Task: estimate the DFT-PBEsol result for TiZrInGa in P4mm.
Answer: V/N 18.2 Å3/atom

Q: What does HISS give for Ga$_{3}$BP$_{4}$ in Amm2?
A: The calculated min. direct gap is 1.975 eV.

Q: What does SCAN0 give for K$_{2}$InGaS$_{4}$ in I-4?
A: The calculated band gap is 4.20 eV.

Q: What does TPSS give for Sr$_{2}$AlIn$_{3}$ in Cm (remark: doubtful: it includes the strain energy of another functional's geometry)?
A: The E$_{f}$ is -0.39 eV/atom.

Task: estimate the DFT-r2SCAN result for Ti$_{2}$Ag$_{2}$C in R-3m.
Answer: (ρλ)_c 29.10 10⁻¹⁶ Ω m²

Q: What does DD-PBE0 give for GaAlS$_{2}$Se in Cm (uniaxially strained by +2.4% along [010])?
A: The calculated min. direct gap is 3.174 eV.

Q: What does DFT-PBEsol give for Mg$_{2}$LaAs$_{2}$ in P-3m1?
A: The elastic constant C$_{33}$ is 105.3 GPa, the elastic constant C$_{44}$ is 51.17 GPa, the Hill-averaged Poisson ratio is 0.254, the polycrystalline longitudinal sound velocity is 4.970 km/s, the polycrystalline shear wave velocity is 2.856 km/s and the Debye temperature Θ$_{D}$ from the average sound velocity is 329.4 K.

Task: estimate the DFT-PBEsol result for Al8P7As in P3m1.
Answer: E$_{f}$ -0.56 eV/atom

Q: What does optB88-vdW give for La$_{2}$Co$_{2}$NiPtAs$_{4}$ in C222 (remark: doubtful: it includes the strain energy of another functional's geometry)?
A: The E$_{f}$ is -0.73 eV/atom.

Q: What does DFT-PBEsol give for Hf2SnSiO8 in Cmm2?
A: The E$_{f}$ is -2.87 eV/atom.

Task: estimate the DFT-r2SCAN result for Mg2PbS3 in P-3m1.
Answer: E$_{f}$ -1.29 eV/atom

Task: estimate the DFT (LDA) result for WCdAl$_{2}$ in I4/mmm.
Answer: mean density of states in a window of roughly ±0.4 eV centred on E$_{F}$ 0.220 states/eV per atom

Q: What does DFT-PBEsol give for Pt$_{2}$B in P6$_{3}$/mmc?
A: The (ρλ)_c is 9.695 10⁻¹⁶ Ω m².

Task: estimate the DFT-PBEsol result for WRu$_{4}$Al$_{3}$ in I4/mmm (-2.25% uniaxial deformation along [100], cell otherwise fixed).
Answer: mean density of states in a window of roughly ±0.2 eV centred on E$_{F}$ 0.323 states/eV per atom and uniaxial stress (tension positive) -10.36 GPa

Q: What does r2SCAN+D3(BJ) give for Hf$_{2}$PtS$_{5}$Se in P3m1 (uniaxially strained by +1% along [1-100]) (remark: without LO-TO splitting)?
A: The highest phonon wavenumber at q = 0 (without LO–TO splitting) is 335 cm-1.

Q: What does DFT-HSE06 give for LiRuF$_{6}$ in P312 (under biaxial strain of +1% in the (11-20) plane) (remark: without LO-TO splitting)?
A: The highest phonon wavenumber at q = 0 (without LO–TO splitting) is 673 cm-1.

Task: estimate the SevenNet-l3i5 (machine-learned potential) result for Pd$_{5}$Al$_{7}$ in I4mm.
Answer: Hill-averaged shear modulus G$_{H}$ 24.52 GPa, VRH Young's modulus 68.96 GPa, elastic constant C$_{11}$ 161.8 GPa, elastic constant C$_{12}$ 110.9 GPa, elastic constant C$_{13}$ 105.9 GPa and elastic constant C$_{33}$ 139.9 GPa

Q: What does DFT-r2SCAN give for K$_{5}$Li$_{3}$O$_{4}$ in P-43m (remark: doubtful)?
A: The reciprocal of the direction-averaged inverse hole effective mass is 7.385 m₀.

Task: estimate the DFT-PBEsol result for monoclinic Gd2O3 in C2/m.
Answer: average distance from the Gd site to its first coordination shell 2.351 Å

Task: estimate the r2SCAN+SOC result for TiRu4Pt in F-43m.
Answer: mean density of states in a window of roughly ±0.2 eV centred on E$_{F}$ 1.581 states/eV per atom

Task: estimate the DFT-HSE06 result for Cd4HgSe5 in R3m (at 2 GPa).
Answer: calculated min. direct gap 1.017 eV

Q: What does DFT-r2SCAN give for Hf$_{4}$ZrS$_{5}$Se$_{5}$ in P3m1?
A: The reciprocal of the direction-averaged inverse hole effective mass is 0.285 m₀.

Q: What does DFT-r2SCAN give for Pb2SnZnTe4 in Pm?
A: The V/N is 38.6 Å3/atom.

Q: What does HISS+SOC give for Ba$_{4}$P$_{2}$O in Cmce?
A: The calculated band gap is 1.82 eV.

Q: What does DFT-PBEsol give for Cu$_{2}$InAlS$_{4}$ in I-42m?
A: The conduction-band effective mass is 0.13 m₀.

Task: estimate the DFT-HSE06 result for Cu$_{2}$HgSiSeS$_{2}$Te in Cm (uniaxially strained by -1% along [100]) (remark: without LO-TO splitting).
Answer: highest phonon wavenumber at q = 0 (without LO–TO splitting) 479 cm-1

Q: What does DFT-HSE06 give for delafossite AgAlO2 in R-3m (+0.75% biaxial strain in the (10-10) plane)?
A: The calculated min. direct gap is 4.187 eV.

Q: What does DFT-r2SCAN give for LiInSnTe$_{3}$Se in P1?
A: The reciprocal of the direction-averaged inverse hole effective mass is 0.359 m₀.

Q: What does DFT (LDA) give for Co$_{2}$Ni$_{2}$GeSi in P4mm (remark: doubtful: it includes the strain energy of another functional's geometry)?
A: The E$_{f}$ is -0.35 eV/atom.

Task: estimate the SevenNet-l3i5 (machine-learned potential) result for Ca$_{2}$Au$_{2}$PSb in P3m1.
Answer: elastic constant C$_{44}$ 16.85 GPa, Hill-averaged Poisson ratio 0.355, polycrystalline longitudinal sound velocity 3.191 km/s, polycrystalline shear wave velocity 1.515 km/s and Debye temperature Θ$_{D}$ from the average sound velocity 176.6 K

Q: What does DFT-PBEsol give for Sr2Ag2AsPO8 in Amm2 (+2% uniaxial strain along [010])?
A: The lowest zone-center optical phonon frequency (negative if imaginary) is 36.47 cm-1, the ⟨ε$_{∞}$⟩ is 3.648 and the long-wavelength index of refraction (isotropic average) is 1.910.

Q: What does PET-OMat-S (machine-learned potential) give for TlCu$_{3}$Se$_{2}$ in C2/m?
A: The E$_{f}$ is -0.20 eV/atom.